Compound & Symmetry & Theory & Remark & Result \\
\hline
Rb2AuBi & Cmcm & DFT (LDA) & doubtful: it includes the strain energy of another functional's geometry & heat of formation -0.40 eV atom⁻¹ \\
La7In & Fm-3m & DFT-PBEsol & - & minimum optical phonon frequency ω_min at the Γ point (imaginary modes negative) 24.07 1/cm \\
LiPd2Au9 & P-3m1, #164 & HISS & - & cell volume per atom 16.7 Å3/atom \\
TaNbPd4 & Pmmm & DFT-r2SCAN & - & electron-phonon coupling constant λ 0.446; average distance an electron travels between collisions at room temperature 7.628 nm \\